{"compound": "orthorhombic PtPd₂Ba₂", "space_group": "Immm", "method": "DFT-r2SCAN", "λ_dip (reflectance) [nm]": 570, "minimum reflectance of the dip [%]": 42}